Computed values

Compound	Case	Method	Remark	Result
C interstitial at the asymmetric Σ75 (3 -4 0)/(2 -11 10) grain boundary in fcc Ir (misorientation 52.2°)	site ranked 1 of 160 from the most stable by a learned potential, 0.9 solute atoms per nm²	PBEsol + spin-orbit coupling + Landauer transport	the same calculation in r2SCAN missed its lab check on pure metals' clean boundaries	specific resistance added to the clean boundary's 0.018 fΩ m²; specific resistance 0.629 fΩ m²; mean electron reflection probability (incident from the (3 -4 0) grain) 55.2 %; mean electron reflection probability (incident from the (2 -11 10) grain) 54.6 %; Landauer conductance per area 0.8724 ×10¹⁵ S/m²
ruthenium impurity at a Σ13 (510)/[001] symmetric tilt grain boundary in face-centered cubic copper	substituting for Cu, 3.07 solute atoms per nm²	r2SCAN + Landauer transport	this method missed its lab check on pure metals' clean boundaries; what a magnetic solute adds depends strongly on the functional; the functionals differ on the solute's moment; may not be converged	specific resistance added to the clean boundary's 0.227 fΩ m²; specific resistance 0.339 fΩ m²; mean electron reflection probability 27.7 %; Landauer conductance per area 0.8162 ×10¹⁵ S/m²